First-principles data

r2SCAN ΔSCF on r2SCAN+rVV10 geometries predicts that a surface In atom (bonded to 3 P, and to N of the adsorbate; 0.1 Å below the adsorbate-free surface's top heavy atom) beside the adsorbed product of the step NH3 → NH2* + H* (NH3 dissociates at a bond to H) on clean InP(110) slab (coverage 0.68 per nm²) (remark: its lab check passed, but had no case like this; its calibration, in a metal, may not carry over; the product may have lower forms) has a core-level In 3d5/2 binding energy (from the vacuum level of the adsorbate-free surface, calibrated to one measured line) of 448.86 eV.